Calculated properties

Q: What does r2SCAN+rVV10 give for LiMnUSe₄ (space group Imma, orthorhombic)?
A: The band center ε_4p − EF of occupied Se states is -2.72 eV.